DFT results

r2SCAN on HSE06 geometries gives a substitutional N atom complexed with a substitutional Pt atom in silicon (charge 0, spin 1/2, about C1 symmetry, nucleus: Pt with 3 Si at 2.33 to 2.37 Å and 1 N at 2.48 Å, part of the defect and with the most spin) (remark: this charge is never the stable one) a spin density integrated over the atom's Voronoi cell of 0.239 electrons.